Computed values

| formula | system | method | remark | result |
|---|---|---|---|---|
| wet-etch step in which aqueous HF2⁻ breaks the Si-Ge bond of the SiGe cluster model Si(OH)2F-GeH3 | explicit solvation by 3 further H2O, 1 mol dm⁻³ etchant, by an associative mechanism | ωB97M-V/C-PCM//B3LYP-D4 | this method missed its lab check | Gibbs energy of the reactant complex relative to the separated reactants (25 °C) 10.8 kJ/mol; Gibbs energy of the first transition state relative to the separated reactants (Si-F forms, 25 °C) 30.4 kJ/mol; Gibbs energy of the first intermediate relative to the separated reactants (adduct, 25 °C) 6.6 kJ/mol; Gibbs energy of the second transition state relative to the separated reactants (Si-Ge breaks, 25 °C) 36.5 kJ/mol; Gibbs energy of the second intermediate relative to the separated reactants (with the bond broken and a new group on the center, 25 °C) 9.0 kJ/mol; Gibbs energy of the third transition state relative to the separated reactants (3 H transfers, 25 °C) 17.0 kJ/mol |
| the aqueous cleavage of the Si-O bond of Si-OH at a corner of the cube Si8O12, whose other corners bear H (a cluster model of SiO2) by acid hydrolysis with H3O⁺ | 3 further explicit waters, etchant at 1 mol/L, associative path | LC-ωPBE-D3(BJ)/SMD//B3LYP-D4 | this method missed its lab check; probably too high, as the hydronium must stay beside the bond | Gibbs energy of the reactant complex relative to the separated reactants (25 °C) 34.9 kJ/mol; Gibbs energy of the first transition state relative to the separated reactants (Si-O forms and 2 H transfers, 25 °C) 88.3 kJ/mol; Gibbs energy of the intermediate relative to the separated reactants (adduct, 25 °C) 82.4 kJ/mol; Gibbs energy of the second transition state relative to the separated reactants (Si-O breaks and 2 H transfers, 25 °C) 92.5 kJ/mol; Gibbs energy of the product complex relative to the separated reactants (25 °C) 36.0 kJ/mol |
| hydrolysis of the Si–N bond in the silicon nitride cluster model Si(NH2)3-NH2 by water in aqueous solution | associative reaction in pure water with 4 more waters included explicitly | PBE0-D3(BJ)/SMD//B3LYP-D4 | this method missed its lab check | Gibbs energy of the reactant complex relative to the separated reactants (25 °C) 2.8 kJ/mol; Gibbs energy of the first transition state relative to the separated reactants (Si-O forms, 25 °C) 70.4 kJ/mol; Gibbs energy of the first intermediate relative to the separated reactants (adduct, 25 °C) -12.9 kJ/mol; Gibbs energy of the second intermediate relative to the separated reactants (adduct, 25 °C) -10.2 kJ/mol; Gibbs energy of the second transition state relative to the separated reactants (Si-N breaks, 25 °C) -8.2 kJ/mol; Gibbs energy of the product complex relative to the separated reactants (25 °C) -73.0 kJ/mol |
| neutral Ge–O bond hydrolysis in Ge(OGeH3)2(OH)–OGeH3 (GeO2 cluster model) in water | associative reaction in pure water with 3 more waters included explicitly | LC-ωPBE-D3(BJ)/SMD//B3LYP-D4 | this method missed its lab check | Gibbs energy of the reactant complex relative to the separated reactants (25 °C) 11.6 kJ/mol; Gibbs energy of the first transition state relative to the separated reactants (Ge-O forms and 2 H transfers, 25 °C) 68.7 kJ/mol; Gibbs energy of the first intermediate relative to the separated reactants (adduct, 25 °C) 40.4 kJ/mol; Gibbs energy of the second intermediate relative to the separated reactants (adduct, 25 °C) 38.8 kJ/mol; Gibbs energy of the second transition state relative to the separated reactants (Ge-O breaks, 25 °C) 39.1 kJ/mol; Gibbs energy of the product complex relative to the separated reactants (25 °C) 23.2 kJ/mol |